Calculated properties

DFT (r2SCAN) predicts that the (111) facet of Zr6In2N (No. 225) (terminated by Zr3In over N) has a work function of 4.01 eV.

DFT (r2SCAN) predicts that the (100) facet of L21 Rh2MnAl (terminated by MnAl over 2 Rh) has a work function of 2.94 eV.

DFT (r2SCAN) predicts that the (110) facet of Ta5B2P (No. 140) (terminated by a half-occupied layer of Ta over B) has a work function of 3.99 eV.

DFT (r2SCAN) predicts that the (110) surface of Ca5Pd2In (I4/mcm) (ending in half a plane of Ca4Pd2 over Pd) has a work function of 2.59 eV.

DFT (r2SCAN) predicts that the (100) facet of W3Al (No. 223) (terminated by W2Al over W) has a work function of 4.79 eV.

DFT (r2SCAN) gives the (100) surface of TiGeSb (P4/nmm) (ending in TiGeSb over TiGeSb) a work function of 4.34 eV.

DFT (r2SCAN) predicts that the (100) surface of Sc7Pd2Se2 (Imm2) (ending in Sc7Pd2Se2 over Sc7Pd2Se2) has a work function of 3.21 eV.

DFT (r2SCAN) gives the (110) facet of Ti4CrSi3 (No. 140) (terminated by Cr2Si2 over 2 Ti) a work function of 4.80 eV.

DFT (r2SCAN) gives the (10-11) facet of Sc2Pt4GaAl (No. 164) (terminated by a half-occupied layer of Al over Sc) a work function of 3.62 eV.

DFT (r2SCAN) gives the (01-12) facet of Mg2Ni3Rh (No. 166) (terminated by Mg over NiRh) a work function of 3.81 eV.

DFT (r2SCAN) predicts that the (001) facet of Ca2In9Ga (No. 123) (terminated by 2 In over Ca) has a work function of 4.13 eV.

DFT (r2SCAN) predicts that the (001) facet of ZrPd5 (No. 65) (terminated by ZrPd2 over 3 Pd) has a work function of 4.34 eV.

DFT (r2SCAN) predicts that the (100) facet of CaPd3P (No. 41) (terminated by P over 2 Pd) has a work function of 5.28 eV.

DFT (r2SCAN) predicts that the (001) surface of BaMg2Pt2 (I4/mmm) (ending in Pt over 2 Mg) has a work function of 4.36 eV.

r²SCAN+rVV10 gives the (101) facet of Sr7Bi3O2 (No. 139) (terminated by a half-occupied layer of Sr over SrO) a work function of 2.78 eV.

r²SCAN+rVV10 predicts that the (10-11) facet of CrSn3Se6 (No. 146) (terminated by Se over Sn) has a work function of 5.59 eV.